First-principles data

orthorhombic lead zirconate, Br-on-O substitution (BrO), 4f site with 2 Zr neighbours at a mean 2.05 Å by HSE06 → shortest Br–Zr separation, defect charge +1 2.57 Å, Δr(Br) from the lattice site, q = +1 0.15 Å, shortest Br–Zr separation, defect charge -1 2.61 Å, Δr(Br) from the lattice site, q = -1 0.15 Å